DFT results

| Compound | Space group | System | Functional | Remark | Result |
|---|---|---|---|---|---|
| hexagonal Ti3Se4 | P63/m, hexagonal | W_Ti, 1 in 12 | HSE06 | doubtful: it includes the strain energy of another functional's geometry | substitution energy 2.69 eV |
| triclinic ordered Hg0.5Zn0.5Te | P1, triclinic | - | r²SCAN | - | lattice constant a 4.459 Å; lattice constant b 7.350 Å; lattice constant c 11.87 Å |
| orthorhombic ordered Hf0.5Ti0.5SiO4 | Imm2, orthorhombic | - | SCAN | - | volume 9.6 Å³ per atom |
| hexagonal V4ZnGeC2 | P-6m2, hexagonal | - | r²SCAN+rVV10 | - | energy of formation -0.51 eV per atom |
| bcc tungsten | - | Al_W, 1 in 32 | r²SCAN | - | lattice constant a 3.165 Å; mean distance from the doped site to its 8 nearest neighbours 2.767 Å; change in volume per atom -0.303 % |
| (110)-oriented tetragonal Cr8Ru surface | I4/mmm, tetragonal | 18.1 Å film | HSE06 | doubtful: it includes the strain energy of another functional's geometry | surface energy 4.01 J/m² |
| (100)-oriented tetragonal HfPd2Si2 surface | I4/mmm, tetragonal | 5.8 Å film | PET-MAD-S 1.6 (machine-learned potential) | - | surface energy 1.89 J/m² |
| (001)-oriented cubic PtSbTe surface | P213, cubic | 13.1 Å film | rMS-RPBEl | - | work function 4.47 eV |